Calculated properties

Crystal & Case & Method & Remark & Energy (enthalpy) relative to AcBbA BcCaB stacking [meV per unit cell] & vdW gap d$_{vdW}$ (atomic plane to atomic plane) [Å] & Electrostatic potential step Δφ across the slab (vacuum above minus below) [mV] \\
\hline
bilayer of α-In2Se3 (fourfold side down) on α-In2Se3 (fourfold side up) with its upper layer shifted 5/12 of the cell's long diagonal from AcBbA AbBcA stacking & under a vertical pressure of 2 GPa, sites lettered from the bottom, anions in capitals, AcBbA BcCaB is at 1/3 & r2SCAN+rVV10 & not checked against measurements; a layer's own planes slip at some shifts, so it may keep its form only by symmetry & 15.25 & 2.851 & 23.1 \\